| Crystal | Symmetry | Method | Remark | Result |
|---|---|---|---|---|
| monoclinic NaLi5Br6 | No. 12 | r2SCAN | - | hole mass 9° off [101] 1.6 m_0; hole mass 9° off [10−1] 1.7 m_0; b-axis hole effective mass 1.8 m_0 |
| monoclinic RaLuAgS3 | No. 12 | r2SCAN | - | band gap Eg neglecting spin-orbit coupling (r2SCAN) 1.41 eV |
| Ti3Nb2Ge3 | P63/mcm | r2SCAN | - | avg. Bader charge (Ti) 1.20 e; avg. Bader charge (Nb) 0.65 e; avg. Bader charge (Ge) -1.64 e |
| hexagonal LaRu2 | No. 194 | r2SCAN | - | imaginary part of the interband dielectric function at 3 eV 21; imaginary part of the interband dielectric function at 5 eV 9.8 |
| Eu2AuGe3 | Fmmm | r2SCAN | - | D_calc 8.45 g/cm3 |
| tetragonal Fe4RuAl5 | No. 123 | r2SCAN | - | 3d orbital population per Fe atom (occupied states) 6.9; mean energy of the filled iron 3d states measured from the Fermi level -2.35 eV; 4d orbital population per Ru atom (occupied states) 7.7; mean energy of the filled ruthenium 4d states measured from the Fermi level -2.41 eV; 3p orbital population per Al atom (occupied states) 2.3; mean energy of the filled aluminum 3p states measured from the Fermi level -4.03 eV |
| orthorhombic La2CuSbS5 | No. 36 | r2SCAN | - | band center ε_5s − E_VBM of occupied Sb states -8.44 eV; 5p orbital population per Sb atom (occupied states) 2.3; 3p orbital population per S atom (occupied states) 4.7; band center ε_3p − E_VBM of occupied S states -3.21 eV |
| tetragonal CrFe3Pt12 | No. 123 | r2SCAN | - | average QTAIM atomic volume of Cr 9.5 Å³; average QTAIM atomic volume of Fe 9.5 Å³; average QTAIM atomic volume of Pt 16.4 Å³ |
| LaPdZn2 | Cmcm | r2SCAN | - | intraband plasma frequency 4.01 eV; root mean square (RMS) electron velocity on the Fermi surface 5.23 ×10⁵ m/s; figure of merit ρ0λ 16.8 ×10⁻¹⁶ Ω m²; ωp,min 3.10 eV; maximum plasma frequency 4.74 eV; ρλ product along the best axis 12.5 ×10⁻¹⁶ Ω m² |
| tetragonal Li2RuO4 | No. 91 | r2SCAN | - | net magnetic moment μ 0.29 μB/atom |
| orthorhombic HfTiN | No. 31 | r2SCAN | - | optical absorption per unit volume of a small spherical particle in water between 400 and 700 nm 15 μm²/μm³; optical absorption per unit volume of a small spherical particle in water between 700 and 1350 nm 6.9 μm²/μm³ |
| monoclinic BaAg9Zn3 | No. 12 | r2SCAN | - | imaginary part of the interband dielectric function at 3 eV 3.7; imaginary part of the interband dielectric function at 5 eV 4.7 |
| La2Ag4Zn3Al | P-4m2 | r2SCAN | - | spectral width of the hyperbolic regime 0.00 eV; mean imaginary part of the interband dielectric function from 800 to 2500 nm 44 |
| Sc5Pt6Sn | Immm | r2SCAN | - | DOS at EF with SOC 0.49 per eV per atom |
| triclinic nickel pyroarsenate | No. 1 | r²SCAN+U | - | mh at 5° to [100] 17 m_0 |
| monoclinic AlTa2Te4 | No. 14 | r²SCAN+rVV10 | - | avg. Bader charge (Al) 1.15 e; avg. Bader charge (Ta) 1.00 e; avg. Bader charge (Te) -0.78 e |
| monoclinic Y6AuSe5 | No. 12 | r2SCAN | - | B0 72 GPa |
| trigonal CaSiTeO6 | No. 163 | r2SCAN | - | bulk/shear modulus ratio 1.82; vl 7.03 km s⁻¹; shear-wave speed cs 3.96 km s⁻¹; Debye sound velocity vD 4.40 km s⁻¹; Debye temperature (ΘD) 576 K; κL,min 1.6 W/mK |
| monoclinic K2Sc2HfTe6 | No. 12 | r²SCAN+rVV10 | - | first-neighbor distance r(Hf–Te) 2.89 Å; first-neighbor distance r(Sc–Te) 2.93 Å; first-neighbor distance r(K–Te) 3.45 Å |
| cubic Sc6BBi2 | No. 225 | r2SCAN | - | net magnetic moment μ 0.48 μB/atom |
| NASICON-type CsHf2(PO4)3 | - | r2SCAN | - | average QTAIM atomic volume of Cs 33.8 Å³; average QTAIM atomic volume of Hf 10.0 Å³; average QTAIM atomic volume of P 2.7 Å³; average QTAIM atomic volume of O 16.5 Å³ |
| tetragonal Sc2CuAl | No. 123 | r2SCAN | metallic, and in good metals electrons carry most of the heat | bulk/shear modulus ratio 1.75; vl 6.13 km s⁻¹; shear-wave speed cs 3.49 km s⁻¹; Debye sound velocity vD 3.88 km s⁻¹; Debye temperature (ΘD) 439 K; κL,min 1.1 W/mK |
| monoclinic Y4SiTeSe2 | No. 10 | r²SCAN+rVV10 | - | B0 74 GPa |
| Ta2Mn3Co | R-3m | r2SCAN | - | site-averaged Mn spin moment (incl. induced contributions) 1.99 μ_B; site-averaged Co spin moment (incl. induced contributions) 1.49 μ_B |
| monoclinic CuNiSe4 | No. 12 | r2SCAN | - | EFG Vzz (Cu) -2.21 ×10²¹ V/m²; Cu-site field-gradient asymmetry parameter 0.26; absolute value of eQV_zz/h at the copper nucleus 11.7 MHz; highest nuclear quadrupole resonance frequency of copper 5.94 MHz; EFG Vzz (Ni) -0.44 ×10²¹ V/m²; Ni-site field-gradient asymmetry parameter 0.50 |
| Ba2SrGa2Al3 | P63/mmc | r2SCAN | - | DOS(EF) 0.46 per eV per atom |
| Cs2K2OsO4 | C2/m | HSE06 | - | calculated E_gap 2.01 eV |
| tetragonal Sr2Rh4PdSn3 | No. 115 | r2SCAN | - | CIELAB lightness L* 77; CIELAB a* -1; colour coordinate b* 2; CIELAB chroma 3 |
| orthorhombic Mo2Rh6Pt | No. 69 | r2SCAN | - | resistivity–mean free path product along the worst axis 12.4 ×10⁻¹⁶ Ω m² |
| monoclinic Tl3LaPu2S6 | No. 12 | r²SCAN+rVV10 | - | b-axis electron effective mass 20 m_0; electron effective mass in a direction tilted 5 degrees from the a axis 22 m_0 |
| tetragonal MgPd12Al3 | No. 123 | r2SCAN | - | bare intraband plasma frequency ħω_p 4.85 eV; smallest eigenvalue of the unscreened plasma frequency tensor 4.38 eV; plasmonic FOM (−Re ε/Im ε) at 633 nm 0.09; opaque-surface solar absorptance α_sol 35 %; visible light transmittance of a 10 nm film 18 %; spectral width of the hyperbolic regime 0.00 eV |
| orthorhombic BaAg2TiO4 | No. 23 | HSE06 | - | calculated minimum direct energy gap 3.29 eV; calculated band gap including spin-orbit coupling 2.02 eV |